Computed values

TaN [R-3m] / r2SCAN / ΔHf -1.25 eV/atom [lab value: TaN (hexagonal): formation enthalpy = -251 kJ/mol (298 K)]
MgZn3O4 [Pm-3m] / HSE06 / ΔHf -1.76 eV/atom
Pd17Tl7 [P4/mmm, No. 123] / r2SCAN / ΔHf -0.21 eV/atom
Al16Hf7NO39P [P1, No. 1] / r2SCAN0 / ΔHf -3.32 eV/atom
Al2HgO4 [Fd-3m, No. 227] / r2SCAN / ΔHf -2.39 eV/atom
Bi3LiO8 [Immm, No. 71] / r2SCAN+rVV10 / ΔHf -1.08 eV/atom
Ag2InS4Tl [I-4, No. 82] / r2SCANh / ΔHf -0.43 eV/atom
O14PbRu4Tl3 [R-3m, No. 166] / r2SCAN / ΔHf -1.08 eV/atom
Cu4NiZn4 [I4/mmm, No. 139] / r2SCAN / ΔHf -0.10 eV/atom
GaLiO4V [Imma, No. 74] / r2SCAN / ΔHf -2.34 eV/atom
IrOs16Ru15Si32 [Im-3m, No. 229] / r2SCAN / ΔHf -0.49 eV/atom
Cu2SiTe3 [Cc, No. 9] / HSE06 / ΔHf -0.20 eV/atom